{"compound": "Cd₂B₂O₅", "space_group": "P1̄", "system": "substitutional Mn impurity at the Cd site, site 2i at 0.25 0.78 0.63, in the growth that favours it most", "method": "r2SCAN with HSE06 band edges", "formation energy with Fermi level at valence band top (charge 0) [eV]": 0.05}